According to r²SCAN+rVV10, the etch step (*O)(*Si)(*SiF)SiF + F2(g) → (*O)(*SiF)SiF2 + *SiF (F2 breaking the Si-Si back bond; O inserted in one of its back bonds) on F/Si(100)-(2×1) with F-Si-Si-F dimers (1.18 nm² cell) has a length of the new Si-F bond in the product (shorter of two) of 1.58 Å and a length of the new Si-F bond in the product (longer of two) of 1.62 Å.
At the r²SCAN+rVV10 level, the etch step (*C)3Si• + C2F6(g) → (*C)3SiF + CF3(CF2)(g) (the dangling bond taking F from C2F6) on 4H-SiC(0001), with one H on each top Si atom (0.98 nm² cell) (remark: on the hexagonally stacked one of this polytype's two terraces) shows a length of the new Si-F bond in the product of 1.61 Å.